a-InGaZnO₄ model prepared by cooling at 270 K/ps, O atom (of a hydroxyl; neighbours Ga at 2.01 Å (which has 4 O), Zn at 2.09 Å (5 O), In at 2.23 Å (5 O); H at 0.975 Å; 0.98 Å from the defect) at an O vacancy holding two H (charge +2; as one H on metal and a hydroxyl; the missing O was bonded to 2 In, 1 Ga and 1 Zn; nearest metals Ga at 1.7 Å, Zn at 2.2 Å, In at 2.3 Å, In at 2.3 Å and In at 3.7 Å) by LAK on r2SCAN geometries (remark: such values missed their lab check; a learned potential made the glass) → electric quadrupole coupling constant C_Q of the O-17 nucleus -6.04 MHz, quadrupolar asymmetry parameter ηQ 0.42